Computed values

Within EAM (force field), AgAl4Ni3 (R3m) is found to have a bulk modulus K of 82 GPa.

Within DFT (PBEsol), AgI4KLi2 (Aem2) is found to have a bulk modulus K of 14 GPa.

Within PET-OMAD-S (machine-learned potential), Pd2In (C2/m) is found to have a bulk modulus K of 147 GPa.

Within MACE-MPA-0 (machine-learned potential), Ca2O12Se2SiTi (C2) is found to have a bulk modulus K of 114 GPa.